DFT results

At the HSE06 at r2SCAN's lattice level, the C_{N}–Ge_{Al} center in wurtzite aluminium nitride (Cs-symmetric defect, net charge 0) shows a d(C–Ge) at the defect of 1.847 Å.